[DFT-HSE06] Bi2Pa2NpHfO12 in C2/m: E (HSE06) = 211 GPa, HSE06 shear modulus G = 80 GPa, Heyd–Scuseria–Ernzerhof (HSE06) bulk modulus B = 205 GPa, Zac = 57.2 MRayl